DFT results

[r²SCAN+rVV10] an α-In2Se3-type monolayer of AlInSe2Te (Se-Al-Te-In-Se from the bottom), the polar form is the one with its fourfold metal below, uniform polarization reversal at fixed lattice, starting with the fourfold metal below and sixfold above, s is the path length over all atoms (remark: not checked against measurements): electrostatic potential jump across the slab at s = 2.68 Å, top minus bottom vacuum = 0.01 V, electrostatic potential jump across the slab at s = 3.1 Å, top minus bottom vacuum = 0.53 V, electrostatic potential jump across the slab at s = 3.51 Å, top minus bottom vacuum = 0.84 V, electrostatic potential jump across the slab at s = 3.89 Å, top minus bottom vacuum = 1.06 V, electrostatic potential jump across the slab at s = 4.28 Å, top minus bottom vacuum = 1.20 V, electrostatic potential jump across the slab at s = 4.66 Å, top minus bottom vacuum = 1.27 V